First-principles data

* trigonal LiNbO3, N interstitial: r2SCAN with HSE06 band edges (remark: a lower state may be missing; the host's gap is unsure) (2+/0) level relative to the valence band maximum 2.54 eV, (2+/0) level's depth below the conduction band minimum 2.49 eV, (0/−) level relative to the valence band maximum 3.21 eV, (0/−) level's depth below the conduction band minimum 1.82 eV, (−/3−) level relative to the valence band maximum 4.09 eV, (−/3−) level's depth below the conduction band minimum 0.94 eV
* wurtzite AlN (P63mc), N on Al's site, net spin 0 μB at charge +2 and 1 μB at charge +1: r2SCAN meta-GGA (remark: this method missed its lab check) (2+/+) level relative to the valence band maximum 0.61 eV, (2+/+) level's depth below the conduction band minimum 4.30 eV
* Hf atom at an interstitial site inside a suspended 1T-HfSe2 monolayer: dielectric-dependent range-separated hybrid r2SCAN (remark: a shallow level, mostly set by the cell's size; depends on the cell's size; the same atoms are lower as another defect; such values missed their lab check) (+/0) level relative to the valence band maximum 1.51 eV, (+/0) level's depth below the conduction band minimum 0.54 eV, absolute (+1/0) transition level (vacuum level = 0) -4.98 eV
* A-La2O3, Zr substitutional on La, overall spin moment 1 μB when the defect charge is 0, 0 μB when it is -1: HISS (remark: this method missed its lab check) (0/−) level relative to the valence band maximum 5.45 eV, (0/−) level's depth below the conduction band minimum 0.44 eV
* substitutional Pd on the Mo site in freestanding 2H-MoTe2 monolayer: rev-vdW-DF2 (remark: its spin or shape changed in this method; such values missed their lab check) (+/0) level relative to the valence band maximum 0.20 eV, (+/0) level's depth below the conduction band minimum 0.91 eV, absolute (+1/0) transition level (vacuum level = 0) -4.88 eV, (0/−) level relative to the valence band maximum 0.82 eV, (0/−) level's depth below the conduction band minimum 0.29 eV, absolute (0/-1) transition level (vacuum level = 0) -4.26 eV
* Mn_W + H adatom pair in a suspended 2H-WSe2 monolayer: r2SCAN+rVV10 (remark: the same atoms are lower as another defect; such values missed their lab check) (−/2−) level relative to the valence band maximum 2.35 eV, (−/2−) level's depth below the conduction band minimum -0.65 eV, absolute (-1/-2) transition level (vacuum level = 0) -2.99 eV
* baddeleyite-type HfO2, Tc substitutional on Hf, overall spin moment 2 μB when the defect charge is +1, 3 μB when it is 0: HSE06 hybrid DFT (+/0) level relative to the valence band maximum 1.94 eV, (+/0) level's depth below the conduction band minimum 3.78 eV
* 4H-CSi, Ca substitutional on Si, lowest-energy configuration for each charge state: DD-r2SCAN (remark: not checked against measurements) (−/2−) level relative to the valence band maximum 1.77 eV, pressure coefficient of the (-1/-2) transition level relative to the valence band maximum 7 meV/GPa, pressure coefficient of E_C − ε(-1/-2) -4 meV/GPa
* quartz (O2Si) (P3_221), Zr substitutional on Si, overall spin moment 0 μB when the defect charge is 0, 1 μB when it is -1: HSE06 hybrid DFT (remark: the same atoms are lower as another defect) (0/−) level relative to the valence band maximum 7.51 eV, (0/−) level's depth below the conduction band minimum 0.32 eV
* monoclinic HfO4Zr (Pc), Pt substitutional on Hf, ordered alloy, ground-state structure in each charge state: HSE06 hybrid DFT (remark: not checked against measurements) (0/−) level relative to the valence band maximum 2.89 eV, pressure coefficient of the (0/-1) transition level relative to the valence band maximum -2 meV/GPa, pressure coefficient of E_C − ε(0/-1) 13 meV/GPa
* wurtzite CdSe (P63mc), interstitial Cl: DD-RSH-CAM (remark: a lower state may be missing; spin-orbit coupling matters here, and is left out; the guest may have taken a host atom's site; this method missed its lab check) (+/−) level relative to the valence band maximum 1.16 eV, (+/−) level's depth below the conduction band minimum 0.94 eV
* BN (F-43m), Mg on B's site: DD-RSH-CAM (remark: not converged with the cell's size; this method missed its lab check) (+/0) level relative to the valence band maximum 0.48 eV, (+/0) level's depth below the conduction band minimum 6.06 eV
* diamond-cubic Ge, complex of a lattice vacancy and a substitutional Sn impurity, overall spin moment 1 μB when the defect charge is -1, 0 μB when it is -2: HISS (remark: it has rearranged away from the named sites; depends on the cell's size; this method missed its lab check) (−/2−) level relative to the valence band maximum 0.43 eV, (−/2−) level's depth below the conduction band minimum 0.63 eV
* monoclinic O2Zr, complex of a missing O atom and a C substitutional on O, lowest-energy configuration for each charge state: HSE06 hybrid DFT (remark: its two charges lie on unlike sites or axes; not checked against measurements) (−/2−) level relative to the valence band maximum 4.74 eV, pressure coefficient of the (-1/-2) transition level relative to the valence band maximum 9 meV/GPa, pressure coefficient of E_C − ε(-1/-2) -12 meV/GPa
* wurtzite GaN (P6_3mc), Zn substitutional on Ga, lowest-energy configuration for each charge state: HSE06 hybrid DFT (remark: not checked against measurements) (0/−) level relative to the valence band maximum 0.38 eV, pressure coefficient of the (0/-1) transition level relative to the valence band maximum -1 meV/GPa, pressure coefficient of E_C − ε(0/-1) 40 meV/GPa [experiment: GaN (P63mc): defect level above the valence band 1.72 eV (for Zn, acceptor, one of four Zn-related levels)]
* InGaZnO4 (P2/m), Al on Zn's site next to a vacancy of O, with its cations ordered, on the O site with 3 In + 1 Zn neighbours at a mean 2.12 Å, net spin 0 μB at charge +3 and 1 μB at charge +2: HISS (remark: one charge is never the lowest (negative U); the pair isn't bound at some charges; this method missed its lab check) (3+/2+) level relative to the valence band maximum 3.22 eV, (3+/2+) level's depth below the conduction band minimum 0.82 eV